Q: What does HSE06 hybrid DFT give for a sodium-on-carbon substitution (Na_C) in Si2CN4 (space group Aea2) (remark: this charge state isn't settled)?
A: The nearest-neighbour Na–N distance, charge state 0 is 2.25 Å, the Na off-site displacement, q = 0 is 2.50 Å, the nearest-neighbour Na–N distance, charge state -1 is 2.27 Å, the Na off-site displacement, q = -1 is 2.15 Å, the nearest-neighbour Na–N distance, charge state -3 is 2.29 Å and the Na off-site displacement, q = -3 is 2.21 Å.

Task: estimate the r²SCAN+rVV10//rev-vdW-DF2 result for the reaction MoF* → Mo* + F* on Mo(110) precovered with 10.7 F per nm² (surface cell area 1.12 nm²) (remark: the same calculation in rev-vdW-DF2 missed its lab check on clean surfaces' barriers; the layer has a lower arrangement that the search missed; the saddle has no imaginary mode on a rigid slab; the layer rearranges into a higher form than its reference, and a lower one may exist).
Answer: change in apparent activation energy relative to the clean surface, both measured from the gas phase 0.44 eV

Task: estimate the rev-vdW-DF2//r²SCAN+rVV10 result for the reaction O-H* + Mo(MeCp)(CO)2(NO) → O-Mo(CO)2(NO)* + MeCpH (Mo(MeCp)(CO)2(NO) = dicarbonyl(methylcyclopentadienyl)(nitrosyl)molybdenum) at a full inhibitor layer of acetylacetone (enol) (bound by Hacac + OH* → C5H7O2* + H2O; 3.6 per nm²) on a-Al2O3 with a surface OH coverage of 7.2 per nm² (1.11 nm² supercell) (remark: not checked against measurements; a surface atom is drawn up, over an unknown barrier; one patch of a glass that a learned potential made; the slab has a lower form).
Answer: reaction energy with the products still adsorbed, referenced to the separated reactants 2.03 eV and reaction energy between isolated reactants and isolated products 1.59 eV

Task: estimate the r2SCAN meta-GGA result for a Ga atom (bonded to 4 O at 1.84 to 1.88 Å) in amorphous InGaZnO4 (cooled at 270 K/ps) (defect-free, quenched sample 4) (remark: such values missed their lab check; a learned potential made the glass; the sign means little, as η is near 1).
Answer: ⁷¹Ga quadrupolar coupling constant C_Q 7.9 MHz and electric field gradient asymmetry parameter 0.97

Task: estimate the r2SCAN meta-GGA result for Pt(111)/m-HfO2(010)/Pt(111) stack with an interstitial O (interface #1, 1.9 Å from the electrode's outermost atomic layer, 9.4×10¹³/cm²) (remark: one site in one model; not checked against measurements).
Answer: ΔE_f at the gate-electrode Fermi level, O2 molecules as reference -2.53 eV

Task: estimate the ωB97X-D3(BJ) result for gaseous SiCl4 (name: silicon tetrachloride).
Answer: distance between the central Si atom and a coordinating Cl atom 2.017 Å, minimum Cl-Si-Cl angle 109 deg and largest chlorine–silicon–chlorine bond angle 110 deg

Q: What does r2SCAN meta-GGA give for a regular Si-O bond near the interface of SiO2 on Si0.75Ge0.25(001) strained to Si (0.6 Å into the Si0.75Ge0.25 from interface 1, total charge 0, reaction: Si-O + H2O → Si-OH + H-O) (remark: one path at one site in one model; the products have a lower arrangement; not checked against measurements)?
A: The reverse barrier is 0.21 eV and the reaction energy ΔE_r (E_FS − E_IS) is 1.43 eV.

Task: estimate the ωB97X-D3(BJ) result for gaseous Ir(Me-amd)(C2H4)2⁻ (doublet, anion of: (N,N'-dimethylacetamidinato)bis(ethylene)iridium).
Answer: Hirshfeld atomic charge of Ir 0.16 e, Hirshfeld charge on the N,N'-dimethylacetamidinato ligand -0.39 e, Hirshfeld charge on each ethylene ligand -0.39 e, Ir Hirshfeld spin population 0.84, Hirshfeld spin population on the N,N'-dimethylacetamidinato ligand 0.12 and Hirshfeld spin population on each ethylene ligand 0.02